Simulation summary

With r²SCAN, we obtain for Sr(SCN)2 [C2/c, no. 15] an ion-clamped dielectric constant of 3.24, a lowest optical phonon frequency at Γ of 52 cm⁻¹ and a highest zone-centre vibrational frequency including the LO shift of 2133 cm⁻¹.
Calculations on BaSn2Te2S [Pmn2_1, no. 31] with r²SCAN yield a magnetic moment of 0.00 μ_B/atom.
Calculations on Cs2HI3Cl2 [C2/m, no. 12] with vdW-DF-cx yield a formation enthalpy of -1.09 eV per atom.
With a thermal average over PBEsol's bands (fitted to HSE06's), we obtain for B2 CsH (carriers: holes) a hole transport effective mass m*σ from HSE06 bands of 0.554 m₀.